First-principles data

Formula, Symmetry, Case, Method, Remark, Result
(112̄0) ordered Hg₀.₅Zn₀.₅S₀.₅Se₀.₅ surface, "P3m1, No. 156", 6.0 Å film, PBEsol, -, mean NN distance 2.377 angstrom; height difference between the highest and lowest nuclei in the film 4.681 angstrom; minimum nearest-neighbour distance 2.265 angstrom
(110) L21 FeCo₂Ge surface, -, 8.0 Å film, PBEsol, -, mean NN distance 2.389 angstrom; height difference between the highest and lowest nuclei in the film 6.280 angstrom; minimum nearest-neighbour distance 2.339 angstrom
(001) ordered Ge₀.₂₅Si₀.₇₅O₂ surface, "Immm, No. 71", 9.2 Å film, PBE, -, mean NN distance 1.766 angstrom; height difference between the highest and lowest nuclei in the film 8.464 angstrom; minimum nearest-neighbour distance 1.697 angstrom
TiSSe, P3m1, "sheet, 2 layers", PBE+D3(BJ), -, mean NN distance 2.452 angstrom; thickness between the outermost atoms 8.784 angstrom; avg. interlayer spacing 5.787 angstrom
(100) ordered In₀.₆Al₀.₄As surface, "Imm2, No. 44", 4.2 Å film, PBEsol, -, mean NN distance 2.483 angstrom; height difference between the highest and lowest nuclei in the film 2.920 angstrom; minimum nearest-neighbour distance 2.406 angstrom
(110) CuIn₄ surface, "Ccce, No. 68", 5.4 Å film, PBEsol, -, mean NN distance 2.643 angstrom; height difference between the highest and lowest nuclei in the film 3.208 angstrom; minimum nearest-neighbour distance 2.445 angstrom
(010) FeTeS surface, "P2₁/c, No. 14", 11.8 Å film, PBE, doubtful, mean NN distance 2.287 angstrom; height difference between the highest and lowest nuclei in the film 11.10 angstrom; minimum nearest-neighbour distance 2.134 angstrom
(111) face-centered cubic elemental cadmium surface, -, 12.6 Å film, PBEsol, -, mean NN distance 3.083 angstrom; height difference between the highest and lowest nuclei in the film 10.28 angstrom; minimum nearest-neighbour distance 3.083 angstrom
(101) L10 NiFe surface, "P4/mmm, No. 123", 12.1 Å film, PBEsol, -, mean NN distance 2.447 angstrom; height difference between the highest and lowest nuclei in the film 10.08 angstrom; minimum nearest-neighbour distance 2.434 angstrom
lutetium nickel borocarbide (LuNi₂B₂C), "I4/mmm, No. 139", "(100) slab, 3.4 Å film", LDA, -, mean NN distance 1.779 angstrom; height difference between the highest and lowest nuclei in the film 2.027 angstrom; minimum nearest-neighbour distance 1.468 angstrom
SnSb2Te4, R-3m, "sheet, 2 layers", rev-vdW-DF2, -, mean NN distance 3.075 angstrom; thickness between the outermost atoms 25.00 angstrom; avg. interlayer spacing 13.88 angstrom
(110) Heusler LiPd₂Ge surface, "Fm3̄m, No. 225", 4.2 Å film, r2SCAN, -, mean NN distance 2.600 angstrom; height difference between the highest and lowest nuclei in the film 3.154 angstrom; minimum nearest-neighbour distance 2.537 angstrom
Al2AsP, P3m1, "(11-20) surface, 9.9 Å film", PBE, -, mean NN distance 2.383 angstrom; height difference between the highest and lowest nuclei in the film 8.515 angstrom; minimum nearest-neighbour distance 2.317 angstrom
(001) rutile zinc(II) fluoride surface, -, 6.3 Å film, PBE, -, mean NN distance 1.948 angstrom; height difference between the highest and lowest nuclei in the film 4.961 angstrom; minimum nearest-neighbour distance 1.907 angstrom
(101̄0) AuCu₃Sn₄ surface, "P3̄m1, No. 164", 3.7 Å film, PBE, -, mean NN distance 2.612 angstrom; height difference between the highest and lowest nuclei in the film 2.127 angstrom; minimum nearest-neighbour distance 2.558 angstrom
(110) Fe₂CoCu surface, "Pmmm, No. 47", 6.2 Å film, PBE, -, mean NN distance 2.487 angstrom; height difference between the highest and lowest nuclei in the film 4.256 angstrom; minimum nearest-neighbour distance 2.440 angstrom